We ran BEEF-vdW on Cs2Rb2BeAs2 (space group R-3m) and found that its elastic Debye temperature is 118.1 K.